1. gaseous MgCp2(NH3)⁺, doublet, cation of: amminebis(cyclopentadienyl)magnesium: ωB97X-D3(BJ) highest Hirshfeld spin population on one cyclopentadienyl ligand 0.86, ammine ligand spin population (Hirshfeld) 0.01